Computed values

formula  space group  system  theory  remark  density of states within about 0.2 eV of the Fermi energy [states/eV per atom]
GeGaSbTe4  #160  sheet, 2 layers  rVV10  doubtful  0.690
alpha-ZrSi  -  (100)-oriented surface, 3.5 Å film  DFT (PBEsol)  -  0.805